DFT results

MACE-MPA-0 (machine-learned potential) gives BaSrSnTiO<sub>6</sub> in Pmmm a polycrystalline shear modulus in the Voigt-Reuss-Hill approximation of 88.21 GPa, a Young's modulus E in the Hill approximation of 220.9 GPa, a Poisson's ratio (Voigt–Reuss–Hill average) of 0.252, a longitudinal sound speed in the polycrystalline material of 6.642 km s⁻¹, an isotropic aggregate V<sub>S</sub> of 3.823 km s⁻¹ and a Debye temperature derived from elastic moduli of 532.0 K.
MACE-MPA-0 (machine-learned potential) gives rutile VO<sub>2</sub> (remark: doubtful: it relaxed to a cell whose proportions differ from the given one's by over 8%) a polycrystalline shear modulus in the Voigt-Reuss-Hill approximation of 85.25 GPa, a Young's modulus E in the Hill approximation of 225.3 GPa, a C<sub>11</sub> of 272.8 GPa, a C<sub>12</sub> of 166.8 GPa, a C<sub>13</sub> of 169.7 GPa and a C<sub>33</sub> of 344.6 GPa.
Measurements on Al (Fm-3m) find a Young's modulus of 70 GPa (bulk). Measurements on Al (fcc, Fm-3m) find a shear modulus of 25.5 GPa. EAM (force field) predicts that hcp Al in P6<sub>3</sub>/mmc (started as hcp) has a polycrystalline shear modulus in the Voigt-Reuss-Hill approximation of 19.95 GPa, a Young's modulus E in the Hill approximation of 54.35 GPa and a structural energy difference ΔE relative to the fcc phase of 27.79 meV atom⁻¹.
SevenNet-0 (machine-learned potential) predicts that InGaAl2O6 in Cm has a polycrystalline shear modulus in the Voigt-Reuss-Hill approximation of 49.52 GPa and a Young's modulus E in the Hill approximation of 133.5 GPa.
MACE-MPA-0+D3(BJ) (machine-learned potential) predicts that ScLu<sub>2</sub>AlO<sub>6</sub> in P-6m2 has a polycrystalline shear modulus in the Voigt-Reuss-Hill approximation of 77.74 GPa, a Young's modulus E in the Hill approximation of 202.5 GPa, a C<sub>11</sub> of 261.7 GPa, a C<sub>12</sub> of 136.8 GPa, a C<sub>13</sub> of 126.0 GPa and a C<sub>33</sub> of 238.3 GPa.
EAM (force field) predicts that FeCoPtNi in Pmmm has a polycrystalline shear modulus in the Voigt-Reuss-Hill approximation of 51.72 GPa, a Young's modulus E in the Hill approximation of 142.0 GPa, a Poisson's ratio (Voigt–Reuss–Hill average) of 0.372, a longitudinal sound speed in the polycrystalline material of 4.416 km s⁻¹, an isotropic aggregate V<sub>S</sub> of 1.991 km s⁻¹ and a Debye temperature derived from elastic moduli of 294.2 K.
Measurements on Sn (I41/amd) find a shear modulus of 20 GPa. Measurements on Sn (tetragonal (white tin), I41/amd) find a Young's modulus of 53 GPa. PBE gives Sn in I4/mmm (remark: doubtful) a polycrystalline shear modulus in the Voigt-Reuss-Hill approximation of 16.57 GPa, a Young's modulus E in the Hill approximation of 42.41 GPa, a C<sub>11</sub> of 51.14 GPa, a C<sub>12</sub> of 22.73 GPa, a C<sub>13</sub> of 19.20 GPa and a C<sub>33</sub> of 65.30 GPa.
PET-OMAD-S (machine-learned potential) predicts that AlGa<sub>2</sub>PAs<sub>2</sub> in Imm2 has a polycrystalline shear modulus in the Voigt-Reuss-Hill approximation of 38.39 GPa, a Young's modulus E in the Hill approximation of 97.35 GPa, a Poisson's ratio (Voigt–Reuss–Hill average) of 0.268, a calculated Vickers hardness (empirical relation) of 5.797 GPa, a longitudinal sound speed in the polycrystalline material of 5.251 km s⁻¹ and an isotropic aggregate V<sub>S</sub> of 2.957 km s⁻¹.
WC gives RbAlO<sub>2</sub> in Fd-3m (on the lattice of CsAlO2) a polycrystalline shear modulus in the Voigt-Reuss-Hill approximation of 40.13 GPa, a Young's modulus E in the Hill approximation of 104.1 GPa, a C<sub>11</sub> of 108.0 GPa, a C<sub>12</sub> of 74.02 GPa and a C<sub>44</sub> of 70.42 GPa.
EAM (force field) gives TiWAl2Co2 in Pm a polycrystalline shear modulus in the Voigt-Reuss-Hill approximation of 50.66 GPa, a Young's modulus E in the Hill approximation of 136.1 GPa, a highest phonon frequency at q = 0 for the cell used in the calculation of 456.3 cm-1 and an E − E(Imm2 ordering) of -16.78 meV atom⁻¹.
PET-MAD-S 1.6 (machine-learned potential) gives YScAlN<sub>3</sub> in P3m1 a polycrystalline shear modulus in the Voigt-Reuss-Hill approximation of 121.4 GPa, a Young's modulus E in the Hill approximation of 299.9 GPa, a C<sub>11</sub> of 356.4 GPa, a C<sub>12</sub> of 124.8 GPa, a C<sub>13</sub> of 78.78 GPa and a C<sub>33</sub> of 422.7 GPa.
rigid-ion Morse (force field) gives Mg<sub>3</sub>Zn<sub>4</sub>O<sub>7</sub> in R3m (R3m order with 29% unlike pairs) a polycrystalline shear modulus in the Voigt-Reuss-Hill approximation of 34.29 GPa, a Young's modulus E in the Hill approximation of 94.98 GPa, a C<sub>11</sub> of 206.2 GPa, a C<sub>12</sub> of 112.0 GPa, a C<sub>13</sub> of 94.78 GPa and a C<sub>33</sub> of 223.1 GPa.
MACE-MPA-0 (machine-learned potential) gives NaBaCePO6 in F-43m a polycrystalline shear modulus in the Voigt-Reuss-Hill approximation of 44.52 GPa, a Young's modulus E in the Hill approximation of 120.2 GPa, a C<sub>11</sub> of 236.8 GPa, a C<sub>12</sub> of 82.72 GPa, a C<sub>44</sub> of 30.33 GPa and a Poisson's ratio (Voigt–Reuss–Hill average) of 0.350.
SevenNet-l3i5 (machine-learned potential) gives MgCd<sub>2</sub>ZnO<sub>4</sub> in P3m1 a polycrystalline shear modulus in the Voigt-Reuss-Hill approximation of 28.43 GPa, a Young's modulus E in the Hill approximation of 78.23 GPa, a C<sub>11</sub> of 137.0 GPa, a C<sub>12</sub> of 81.37 GPa, a C<sub>13</sub> of 84.30 GPa and a C<sub>33</sub> of 179.3 GPa.
PET-OMat-S (machine-learned potential) gives PtNiCu<sub>2</sub>Al<sub>4</sub> in Pmmm a polycrystalline shear modulus in the Voigt-Reuss-Hill approximation of 44.01 GPa and a Young's modulus E in the Hill approximation of 119.5 GPa.
PET-OMAD-S (machine-learned potential) gives Y<sub>3</sub>Sc<sub>2</sub>InP<sub>6</sub> in P3m1 a polycrystalline shear modulus in the Voigt-Reuss-Hill approximation of 44.20 GPa, a Young's modulus E in the Hill approximation of 113.8 GPa, a C<sub>11</sub> of 155.2 GPa, a C<sub>12</sub> of 52.19 GPa, a C<sub>13</sub> of 60.87 GPa and a C<sub>33</sub> of 143.7 GPa.
r²SCAN+rVV10 predicts that SrPbTi<sub>2</sub>O<sub>6</sub> in Fm-3m has a polycrystalline shear modulus in the Voigt-Reuss-Hill approximation of 114.0 GPa, a Young's modulus E in the Hill approximation of 286.2 GPa, a C<sub>11</sub> of 343.1 GPa, a C<sub>12</sub> of 120.2 GPa and a C<sub>44</sub> of 115.8 GPa.
EAM (force field) gives TaW<sub>2</sub>Mo<sub>2</sub> in Cm a polycrystalline shear modulus in the Voigt-Reuss-Hill approximation of 121.2 GPa, a Young's modulus E in the Hill approximation of 315.2 GPa, a Poisson's ratio (Voigt–Reuss–Hill average) of 0.300, a longitudinal sound speed in the polycrystalline material of 5.284 km s⁻¹, an isotropic aggregate V<sub>S</sub> of 2.825 km s⁻¹ and a Debye temperature derived from elastic moduli of 371.4 K.
PBE+D3(BJ) gives WSSe in R3m a polycrystalline shear modulus in the Voigt-Reuss-Hill approximation of 47.24 GPa, a Young's modulus E in the Hill approximation of 113.2 GPa, a C<sub>11</sub> of 228.4 GPa, a C<sub>12</sub> of 45.63 GPa and a C<sub>13</sub> of 16.40 GPa.
PBE gives K<sub>2</sub>AgF<sub>3</sub> in P-3m1 a polycrystalline shear modulus in the Voigt-Reuss-Hill approximation of 9.60 GPa, a Young's modulus E in the Hill approximation of 26.50 GPa, a C<sub>11</sub> of 51.71 GPa, a C<sub>12</sub> of 32.18 GPa and a C<sub>13</sub> of 28.36 GPa.
MACE-MPA-0 (machine-learned potential) predicts that Ni<sub>6</sub>CdAlC<sub>2</sub> in P4/mmm has a polycrystalline shear modulus in the Voigt-Reuss-Hill approximation of 62.72 GPa, a Young's modulus E in the Hill approximation of 168.5 GPa, a C<sub>11</sub> of 300.1 GPa, a C<sub>12</sub> of 117.6 GPa, a C<sub>13</sub> of 125.0 GPa and a C<sub>33</sub> of 279.1 GPa.
SevenNet-l3i5 (machine-learned potential) gives Sr<sub>2</sub>PbHfO<sub>6</sub> in Fm-3m a polycrystalline shear modulus in the Voigt-Reuss-Hill approximation of 66.50 GPa, a Young's modulus E in the Hill approximation of 170.9 GPa, a C<sub>11</sub> of 238.6 GPa, a C<sub>12</sub> of 79.07 GPa, a C<sub>44</sub> of 58.89 GPa and a Poisson's ratio (Voigt–Reuss–Hill average) of 0.285.
PET-OMat-S (machine-learned potential) predicts that Ba2ZnTeO6 in Fm-3m has a polycrystalline shear modulus in the Voigt-Reuss-Hill approximation of 48.86 GPa, a Young's modulus E in the Hill approximation of 128.1 GPa, a C<sub>11</sub> of 144.5 GPa, a C<sub>12</sub> of 97.15 GPa, a C<sub>44</sub> of 79.02 GPa and a Poisson's ratio (Voigt–Reuss–Hill average) of 0.311.
PET-OMat-S (machine-learned potential) gives Ba<sub>2</sub>VNiO<sub>6</sub> in P4/mmm a polycrystalline shear modulus in the Voigt-Reuss-Hill approximation of 71.30 GPa, a Young's modulus E in the Hill approximation of 175.7 GPa, a C<sub>11</sub> of 223.0 GPa, a C<sub>12</sub> of 82.34 GPa, a C<sub>13</sub> of 69.34 GPa and a C<sub>33</sub> of 132.9 GPa.